{"formula": "LaRh2CoB", "sg": "P4/mmm", "case": "neutral Co-on-La antisite, 30-atom cell, from the pure elements", "xc": "MACE-MPA-0 (machine-learned potential)", "formation energy [eV]": 3.40}
{"formula": "Sc3Cu2Zn3", "sg": "P-62m, hexagonal", "case": "neutral vacant Zn site, 24-atom cell, from the pure elements", "xc": "r2SCAN+D3(BJ)-ATM", "formation energy [eV]": 1.57}
{"formula": "W2S3Se", "sg": "Imm2", "case": "neutral H interstitial, 24-atom cell, from the pure elements", "xc": "GAM", "remark": "doubtful: it includes the strain energy of another functional's geometry", "formation energy [eV]": 1.57}
{"formula": "HfTi4C5", "sg": "R-3m, rhombohedral", "case": "neutral vacant Ti site (site 2 of 2), 40-atom cell, from the pure elements", "xc": "r2SCAN+SOC", "remark": "doubtful: it includes the strain energy of another functional's geometry", "formation energy [eV]": 9.67}
{"formula": "BaCaTa2O6", "sg": "P4/mmm, tetragonal", "case": "neutral vacant O site (6-fold site), 30-atom cell, from the pure elements", "xc": "PBEsol", "remark": "doubtful: a label or description may not fit the structure that was computed", "formation energy [eV]": 6.42}
{"formula": "Hf4S5Se3", "sg": "P3m1", "case": "neutral Se vacancy (site 1 of 3), 36-atom cell, from the pure elements", "xc": "LDA", "remark": "doubtful: it includes the strain energy of another functional's geometry", "formation energy [eV]": 3.22}
{"formula": "Sc12TiIn3", "sg": "P4/mmm, tetragonal", "case": "neutral Ti-on-Sc antisite defect (site 3 of 5), 32-atom cell, from the pure elements", "xc": "r2SCAN", "formation energy [eV]": 0.61}
{"formula": "V3Mo5N8", "sg": "P-3m1, trigonal", "case": "neutral vacant Mo site (site 3 of 3), 32-atom cell, from the pure elements", "xc": "optB86b-vdW", "remark": "doubtful: it includes the strain energy of another functional's geometry", "formation energy [eV]": 1.62}